First-principles data

A defect pair of a substitutional S impurity at the O site and F in an interstitial position in monoclinic hafnium dioxide [P21/c, #14] (charge 0, spin 1/2, on the O site with 3 Hf at a mean 2.08 Å, about C1 symmetry, nucleus: F with 3 Hf at 2.24 to 2.52 Å, 4 O at 2.38 to 2.55 Å and 1 S at 2.54 Å, part of the defect, 2.54 Å from the atom with the most spin) was studied in r2SCAN on HSE06 geometries (remark: this charge is never the stable one), where its N↑ − N↓ in the atom's Voronoi cell equals 0.017 electrons. Within PBEsol on HSE06 geometries, a defect pair of a substitutional N impurity at the C site and a substitutional S impurity at the C site in 4H-silicon carbide [P63mc, #186] (4H polytype, charge 0, spin 1/2, on the hexagonal site of C and the quasi-cubic site of C, about Cs symmetry, nucleus: Si with 4 C at 1.88 to 1.90 Å, 2.75 Å from the atom with the most spin) (remark: probably depends on the cell's size) is found to have a N↑ − N↓ in the atom's Voronoi cell of 0.050 electrons.